{"formula": "Mg2PdSn2", "sg": "I41/amd", "case": "(001) surface, 14.7 Å film", "xc": "HISS", "work function [eV]": 4.1}
{"formula": "HfTaSn₂S₈", "sg": "C2/m, no. 12", "xc": "rev-vdW-DF2", "density of states within about 0.4 eV of the Fermi level [states/eV per atom]": 0.235}
{"formula": "HgSnSe", "sg": "Cmme, no. 67", "case": "neutral Sn vacancy (V_{Sn}), simulation box of 24 atoms", "xc": "TM", "density of states within about 0.4 eV of the Fermi level [states/eV per atom]": 0.286}
{"formula": "UOTe", "sg": "P4/nmm", "case": "neutral U vacancy, 24-atom cell", "xc": "HSE06 hybrid DFT", "net spin moment of the cell [μB]": 11.56, "largest spin moment on one atom [μB]": 1.655}
{"formula": "Th2Al2C3", "sg": "Pnnm", "xc": "r2SCAN+SOC", "density of states within about 0.4 eV of the Fermi level [states/eV per atom]": 0.139}
{"formula": "CoPdNi2", "sg": "P4/mmm", "xc": "DFT-LDA", "density of states within about 0.2 eV of the Fermi level [states/eV per atom]": 1.136, "mean Fermi velocity [10⁵ m/s]": 3.007, "spin polarisation near the Fermi level [%]": -63.10, "largest spin moment on one atom [μB]": 1.749}
{"formula": "W₂SeTe₃", "sg": "Cm, no. 8", "case": "2D slab, 2-layer stack", "xc": "rVV10", "cleavage energy [J/m²]": 0.5}
{"formula": "PdIrTe₃", "sg": "Cmc2₁, no. 36", "case": "(110) face, 8.0-Å-thick slab", "xc": "DFT-LDA", "remark": "doubtful: it includes the strain energy of another functional's geometry", "surface energy [J/m²]": 1.0}
{"formula": "MnFeNiGa", "sg": "F-43m, no. 216", "case": "(110) face, 4.0-Å-thick slab", "xc": "DFT (PBEsol)", "density of states within about 0.2 eV of the Fermi level [states/eV per atom]": 1.287, "spin polarisation near the Fermi level [%]": -60.80, "largest spin moment on one atom [μB]": 3.615}
{"formula": "B₆C", "sg": "R-3m, no. 166", "case": "substitutional As impurity at the C site (As_{C}), 1/8 substitution", "xc": "r2SCAN meta-GGA", "lattice constant a [Å]": 5.592, "lattice constant c [Å]": 12.15, "mean distance from the doped site to its 3 nearest neighbours [Å]": 1.935, "change in volume per atom [%]": 1.355}
{"formula": "Ba₂ZnO₃", "sg": "C2/c, no. 15", "case": "substitutional As impurity at the O site (As_{O}) (site 1 of 4), 1/12 substitution", "xc": "HSE06 hybrid DFT", "calculated gap between filled and empty levels [eV]": 0.000}
{"formula": "TiSnSe₂Te₂", "sg": "P2/m, no. 10", "case": "neutral Sn-on-Ti antisite defect (Sn_{Ti}), simulation box of 24 atoms", "xc": "PBEsol+DMFT", "largest lasting moment of a d shell in the paramagnet [μB]": 0.084, "largest instantaneous moment of a d shell [μB]": 1.485}